Calculated properties

formula; space group; theory; remark; calculated band gap with spin-orbit coupling [eV]
Tl4Dy3TmS8; R-3m; HSE06; 4f levels left out; 1.84
MoO2Te; No. 2; r2SCAN+U; -; 0.00